{"formula": "ilmenite-type zinc metagermanate", "sg": "R-3", "xc": "r²SCAN", "E_form [eV per atom]": -1.76}
{"formula": "tetragonal Br5K2MoO", "sg": "I4mm", "xc": "GGA-PBEsol", "net magnetization [μB per atom]": 0.11}
{"formula": "monoclinic Ga2In3P2Sb3", "sg": "C2", "case": "(010) biaxial strain, ε∥ = +1.6%, ε⊥ = 0", "xc": "r2SCAN+D3(BJ)", "E(ε) − E(0) [meV per atom]": 5.705, "average of the two in-plane principal stresses (tension taken as positive) [GPa]": 1.957}
{"formula": "monoclinic AcNa2Te4Y", "sg": "P2/m", "xc": "PET-OMat-S (machine-learned potential)", "incompressibility [GPa]": 26}
{"formula": "cubic BaLaPt4", "sg": "F-43m", "case": "at the lattice parameters of CaLaPt4", "xc": "LDA (VWN)", "DOS within ~0.2 eV of EF [states/eV per atom]": 0.640}
{"formula": "WSi", "sg": "P4/nmm", "case": "-1% uniaxial strain along [100]", "xc": "LDA", "softest optical mode frequency at q = 0 (negative if unstable) [cm-1]": 171.7}
{"formula": "rhombohedral B2NSb", "sg": "R3m", "xc": "GGA-PBEsol", "remark": "without LO-TO splitting", "highest Γ-point phonon frequency [cm-1]": 1085}
{"formula": "rhombohedral AuBCa2", "sg": "R3m", "xc": "r²SCAN", "DOS within ~0.2 eV of EF [states/eV per atom]": 0.628, "mean carrier speed at the Fermi energy [10⁵ m/s]": 4.086, "directionally averaged bare plasma frequency [eV]": 4.059, "basal-plane Drude plasma energy ħω_p [eV]": 4.627, "Drude plasma frequency for light polarized along c [eV]": 2.572, "mean ρ0 × λ over crystal directions [10⁻¹⁶ Ω m²]": 18.62}
{"formula": "AgCu2SbTe4", "sg": "I-42m", "case": "at 4 GPa", "xc": "r²SCAN", "DOS within ~0.2 eV of EF [states/eV per atom]": 0.123}
{"formula": "orthorhombic AlB3P2Sb2", "sg": "Cmm2", "case": "pressure: 6 GPa", "xc": "HSE06", "remark": "doubtful", "calculated electronic band gap [eV]": 0.30}
{"formula": "cubic AlCoIrZr", "sg": "F-43m", "xc": "RPA@PBEsol", "remark": "doubtful: it includes the strain energy of another functional's geometry", "E_form [eV per atom]": -0.73}
{"formula": "tetragonal BaLi2O4Ti", "sg": "I-42m", "xc": "MACE-MPA-0 (machine-learned potential)", "remark": "without LO-TO splitting", "highest Γ-point phonon frequency [cm-1]": 693}
{"formula": "tetragonal AcAgHP", "sg": "P4/nmm", "case": "+2.4% [100]/[001] shear strain", "xc": "GGA-PBEsol", "softest optical mode frequency at q = 0 (negative if unstable) [cm-1]": 74.36}
{"formula": "monoclinic BrClH2O2PbSr", "sg": "Cm", "case": "uniaxial [100] strain of +1%", "xc": "GGA-PBEsol", "softest optical mode frequency at q = 0 (negative if unstable) [cm-1]": 49.15, "one-third of the trace of the high-frequency dielectric tensor": 3.922, "static refractive index n(0) averaged over directions": 1.980}
{"formula": "orthorhombic As2Ga6P3Sb", "sg": "Pmm2", "xc": "GGA-PBEsol", "vL (polycrystal) [km s⁻¹]": 5.202, "vt (polycrystal) [km s⁻¹]": 3.020, "Debye temperature derived from elastic moduli [K]": 354.9}
{"formula": "orthorhombic CaO6SnTi2", "sg": "Amm2", "xc": "WC", "calculated electronic band gap [eV]": 1.59}